First-principles data

According to r²SCAN, ScMgTi in P4/nmm has a G of 26.9 GPa, a Young modulus of 69.7 GPa, a Poisson's ratio of 0.30, a D_calc of 3.02 g/cc, a bulk modulus B of 56.9 GPa and a Ranganathan–Ostoja-Starzewski anisotropy index of 4.8.